Calculated properties

- Mn₂ZrGe₂ (100) surface (I4/mmm), 3.8 Å slab: r2SCAN+rVV10 DOS within ~0.2 eV of E_F 0.443 states/eV per atom, spin polarization P close to the Fermi level 19.93 %, maximum atom-resolved spin moment 4.069 μ_B
- MgLaCu₂ (101̄0) surface (P6₃/mmc), 11.9 Å slab: r2SCAN+SOC DOS within ~0.2 eV of E_F 0.816 states/eV per atom
- Fe₂CoNi₃ (Cmmm): r²SCAN DOS within ~0.2 eV of E_F 0.504 states/eV per atom, spin polarization P close to the Fermi level -47.93 %, maximum atom-resolved spin moment 3.069 μ_B
- PdNi₂P (001) surface (Cmcm), 6.5 Å slab: GGA-PBEsol DOS within ~0.2 eV of E_F 0.587 states/eV per atom
- FePt₄Pd₄ (100) surface (I4/mmm), 8.2 Å slab: GGA-PBEsol DOS within ~0.2 eV of E_F 1.347 states/eV per atom, spin polarization P close to the Fermi level -11.05 %, maximum atom-resolved spin moment 3.287 μ_B
- LaSnSe (100) surface (I4/mmm), 6.3 Å slab: GGA-PBEsol DOS within ~0.2 eV of E_F 0.613 states/eV per atom
- MnCu₂In (Fm3̄m): HSE DOS within ~0.2 eV of E_F 0.240 states/eV per atom, spin polarization P close to the Fermi level -13.53 %, maximum atom-resolved spin moment 4.362 μ_B
- CaTi₂N₃ (Immm): GGA-PBEsol DOS within ~0.2 eV of E_F 0.367 states/eV per atom, Voigt–Reuss–Hill shear modulus 103.2 GPa, Hill Young's modulus E_H 259.9 GPa, polycrystalline Poisson's ratio ν (Hill average) 0.260, longitudinal sound speed in the polycrystalline material 8.668 km s⁻¹, polycrystalline transverse sound velocity 4.938 km s⁻¹
- V₄NiGa (010) surface (Cmmm), 6.2 Å slab: GGA-PBEsol DOS within ~0.2 eV of E_F 1.501 states/eV per atom
- AgAl₃ (100) surface (P4/nmm), 5.7 Å slab: GGA-PBEsol DOS within ~0.2 eV of E_F 0.352 states/eV per atom
- RhNi₂Te₆ (101̄0) surface (P3̄1m), 5.8 Å slab: vdW-DF3-opt1 DOS within ~0.2 eV of E_F 1.022 states/eV per atom
- Cs2Rh2NiS4, (110) film, about 8 Å thick (on the ordered crystal's own axes), with O for the outermost S: BEEF-vdW DOS within ~0.2 eV of E_F 0.556 states/eV per atom, spin polarization P close to the Fermi level 5.03 %, maximum atom-resolved spin moment 0.446 μ_B